Calculated properties

Compound, Space group, Case, Functional, Remark, Result
theta-Al2O3, C2/m, "N on O's site next to a vacancy of Al, charge -3, spin 1/2, on the Al site with 4 O at a mean 1.77 Å and the O site with 3 Al at a mean 1.83 Å, about Cs symmetry, nucleus: N with 2 Al at 1.92 Å, part of the defect and with the most spin", DD-PBE0 on HSE06 geometries, -, isotropic ¹⁴N hyperfine coupling a 36.9 MHz; axial ¹⁴N hyperfine coupling b (A∥ = a + 2b) 40.3 MHz; quadrupole coupling eQVzz/h of ¹⁴N 5.19 MHz; net spin on the atom (in its Voronoi cell) 0.907 electrons
c-boron nitride, -, "carbon-on-boron substitution next to a magnesium-on-boron substitution, charge +1, spin 1/2, about Cs symmetry, nucleus: N with 4 B at 1.56 to 1.57 Å, 2.33 Å from the atom with the most spin, mean of 2 alike", r2SCAN on HSE06 geometries, in a test radical the isotropic part was over 25% off the all-electron value, isotropic ¹⁴N hyperfine coupling a 5.61 MHz; axial ¹⁴N hyperfine coupling b (A∥ = a + 2b) 3.87 MHz
sinoite (disilicon dinitride oxide), -, "manganese-on-silicon substitution, charge +1, spin 1, about C1 symmetry, nucleus: N with 1 Mn at 1.76 Å and 2 Si at 1.76 Å, 1.76 Å from the atom with the most spin, the higher in isotropic coupling's size of 2 such", HSE06 hybrid DFT, -, isotropic ¹⁴N hyperfine coupling a -3.91 MHz; axial ¹⁴N hyperfine coupling b (A∥ = a + 2b) -2.12 MHz; net spin on the atom (in its Voronoi cell) 0.005 electrons; net s spin on the atom (in its PAW sphere) -0.003 electrons; net p spin on the atom (in its PAW sphere) -0.010 electrons
w-aluminum nitride, -, "boron-on-aluminum substitution next to a gallium-on-aluminum substitution, charge +1, spin 1/2, about C1 symmetry, nucleus: N with 4 Al at 1.87 to 1.90 Å, 2.9 Å from the atom with the most spin, the higher in isotropic coupling's size of 2 such", DD-PBE0 on HSE06 geometries, -, isotropic ¹⁴N hyperfine coupling a 3.58 MHz; axial ¹⁴N hyperfine coupling b (A∥ = a + 2b) 2.24 MHz; quadrupole coupling eQVzz/h of ¹⁴N 0.10 MHz; net spin on the atom (in its Voronoi cell) 0.038 electrons